HSE06 hybrid DFT gives BaSrTi₂O₆ (space group No. 123) a computed bandgap energy of 3.30 eV. Experimentally, Ba0.5Sr0.5TiO3 (alloy, Pm-3m) has an optical gap of 3.96 eV (film).
r2SCAN-L predicts that Nb₂Be₁₇ (space group No. 166) has a calculated density of 3.37 g/cm³ and a DOS at EF of 0.22 per eV per atom. Experiment gives Nb2Be17 (R-3m) a density of 3.28 g/cm³ (powder, pycnometry).
HSE06, as a correction to r2SCAN+rVV10 predicts that a (001)-oriented surface of Ra₂CdO₃ (space group No. 71) (remark: about 0.7 eV more on a face of like energy; the crystal distorts in a learned potential) has an IP (HSE06) of 3.28 eV and a depth of the HSE06 conduction band edge below the vacuum level at the most stable surface of 1.70 eV.
r2SCAN meta-GGA predicts that BaAl₂HfO₆ (space group No. 5) has a calculated density of 5.33 g/cm³, an energy above the convex hull of competing phases of 56 meV per atom and an atomization energy per atom of 6.70 eV atom⁻¹.
r2SCAN meta-GGA gives the (111) surface of LaPtAuSn2 (space group P21/m) (remark: perhaps lowered by a distortion) a specific surface energy of 1.00 J/m².
r2SCAN meta-GGA gives AgAuSe (space group No. 12) a calculated density of 9.58 g/cm³, an energy above the convex hull of competing phases of 1 meV per atom and an atomization energy per atom of 3.07 eV atom⁻¹.
r2SCAN meta-GGA predicts that neutral Vac_Rh in Mg₆Rh (space group No. 63) (Rh-rich) has an energy of formation of 2.13 eV.
r2SCAN+rVV10 predicts that Sr6Zn3Ga2Ge2Se16 (space group I213) has a magnetic moment per atom of 0.00 μB per atom.
r2SCAN+rVV10 gives RbLiSn₂ (space group No. 2) a V/N of 32.7 Å3/atom.
r2SCAN meta-GGA gives CsC₈ (space group No. 194) a calculated density of 2.93 g/cm³, an energy above the convex hull of competing phases of 18 meV per atom, an atomization energy per atom of 6.91 eV atom⁻¹ and a DOS at EF of 0.29 per eV per atom.
r2SCAN meta-GGA predicts that KRu₄Rh₄Ga₆Bi₂ (space group No. 123) has a V/N of 17.3 Å3/atom.
r2SCAN meta-GGA gives the (100) surface of KNa2VO4 (space group I-42m) a specific surface energy of 0.61 J/m².
r2SCAN+rVV10 gives Li₃Ba₄ZrSi₄ (space group No. 111) a bulk modulus K of 34 GPa.
r2SCAN meta-GGA predicts that ScHf₃N₅ (space group No. 8) has a ΔHf of -1.96 eV atom⁻¹.
r2SCAN meta-GGA gives a (001)-oriented surface of Na₂Ti₂O₅ (space group No. 46) a specific surface energy of 0.76 J/m².
r2SCAN+rVV10 gives KTmZrSe₄ (space group No. 14) (remark: 4f levels left out) a computed bandgap energy of 1.45 eV.
r2SCAN meta-GGA predicts that Ti5Ni2Cd2 (space group I4/mmm) (remark: the magnetic order is undecided) has a maximum magnetic moment on an individual atom of 0.58 μB, a magnetic polarization J of 0.09 T, an absolute spin polarisation at the Fermi level of 3 % and a ferromagnetic stabilization energy relative to the lowest competing magnetic order of 0.6 meV per magnetic atom.
r2SCAN+U predicts that V2SiO4 (space group Fd-3m) has a surface oxygen vacancy formation energy of 4.92 eV.
r2SCAN meta-GGA gives a (100)-oriented surface of Cu₂WO₄ (space group No. 15) (on: cation) a CO adsorption energy at a metal or metalloid cation site of -1.50 eV, a H₂O adsorption energy at a metal or metalloid cation site of -0.65 eV and a ΔΔE_ads(CO − H₂O) at a metal/metalloid ion site of -0.85 eV.
r2SCAN meta-GGA gives neutral Vac_O in CaNd₃Ru₄O₁₂ (space group No. 6) (remark: 4f moments left out) a total magnetic moment change ΔM upon vacancy formation of 0.00 μB.
r2SCAN meta-GGA predicts that SrAg₂O₄ (space group No. 131) has a V/N of 16.0 Å3/atom.
r2SCAN+rVV10 gives B₂SO₆ (space group No. 12) a V/N of 13.4 Å3/atom.
r2SCAN meta-GGA gives GdYGa₁₈B₄N₂₄ (space group No. 1) (remark: the magnetic order is undecided) a magnetic moment per atom of 0.15 μB per atom.
r2SCAN meta-GGA gives Ta₃C₂N (space group No. 71) a ΔHf of -0.83 eV atom⁻¹.